Computed values

With r²SCAN, we obtain for TaW [Cm] a median phonon energy weighted by contribution to the resistivity at 77 K of 17 meV. With r²SCAN, we obtain for N<sub>3</sub>Ti<sub>4</sub> [Cmmm] a median phonon energy weighted by contribution to the resistivity at 77 K of 27 meV. Calculations on L10 TiGa [P4/mmm] with r²SCAN yield a median phonon energy weighted by contribution to the resistivity at 77 K of 16 meV. With r²SCAN, we obtain for tau-B<sub>6</sub>Ni<sub>20</sub>Ti<sub>3</sub> a median phonon energy weighted by contribution to the resistivity at 77 K of 20 meV. Calculations on NaCl-type tin monoarsenide with r²SCAN yield a median phonon energy weighted by contribution to the resistivity at 77 K of 14 meV. Calculations on ordered Zr<sub>0.5</sub>Ti<sub>0.5</sub>Te<sub>2</sub> [P2/m] with PBEsol with spin–orbit coupling yield a median phonon energy weighted by contribution to the resistivity at 77 K of 14 meV. Calculations on Li8Pb3 [R-3m] with r²SCAN yield a median phonon energy weighted by contribution to the resistivity at 77 K of 6.3 meV. Calculations on LaNi4Si [Cmmm] with r²SCAN yield a median phonon energy weighted by contribution to the resistivity at 77 K of 15 meV. With r²SCAN, we obtain for AsCV<sub>2</sub> [P6<sub>3</sub>/mmc] a median phonon energy weighted by contribution to the resistivity at 77 K of 25 meV. With r²SCAN, we obtain for C<sub>2</sub>GaZr<sub>4</sub> [Cmcm] a median phonon energy weighted by contribution to the resistivity at 77 K of 17 meV. With r²SCAN, we obtain for ScAu2 [I4/mmm] a median phonon energy weighted by contribution to the resistivity at 77 K of 9.4 meV. With r²SCAN, we obtain for ThMg2 [Fd-3m] a median phonon energy weighted by contribution to the resistivity at 77 K of 6.2 meV.